Calculated properties

Calculations on tetragonal HfNi₂GaAs in No. 107 with MACE-MPA-0 (machine-learned potential) (remark: without LO-TO splitting) yield a top zone-centre optical mode of 277 cm-1. With PW91, we obtain for orthorhombic In₂GaSb₃ in No. 44 (remark: without LO-TO splitting) a top zone-centre optical mode of 195 cm-1. Calculations on rhombohedral LaYGeI₂ in No. 160 with PBE+D3(BJ) (remark: without LO-TO splitting) yield a top zone-centre optical mode of 201 cm-1. Calculations on hexagonal MoSeTe in No. 186 with PET-OMat-S+D3(BJ) (machine-learned potential) (remark: without LO-TO splitting) yield a top zone-centre optical mode of 325 cm-1. With DFT-PBE, we obtain for MgCd4Se5 in R3m (remark: without LO-TO splitting) a top zone-centre optical mode of 287 cm-1. Calculations on rhombohedral Mg₄GaBi in No. 166 with PET-MAD-S 1.6 (machine-learned potential) (remark: without LO-TO splitting) yield a top zone-centre optical mode of 254 cm-1. With DFT-PBEsol, we obtain for NbW3Ti2C6 in C2/m (remark: without LO-TO splitting) a top zone-centre optical mode of 709 cm-1. Calculations on rhombohedral In₃Ga₂PAs₄ in No. 160 with PET-OMat-S (machine-learned potential) (remark: without LO-TO splitting) yield a top zone-centre optical mode of 305 cm-1. With EAM (force field), we obtain for Fe2CoPd in P4/mmm (remark: without LO-TO splitting) a top zone-centre optical mode of 283 cm-1. With MACE-MPA-0 (machine-learned potential), we obtain for tetragonal Ti₃NbN₄ in No. 123 (remark: without LO-TO splitting) a top zone-centre optical mode of 522 cm-1. Calculations on HfNbAl6 in C2/m with PET-MAD-S 1.6 (machine-learned potential) (remark: without LO-TO splitting) yield a top zone-centre optical mode of 340 cm-1. Calculations on TiSiO4 in Cmmm with DFT-PBE (remark: without LO-TO splitting) yield a top zone-centre optical mode of 828 cm-1.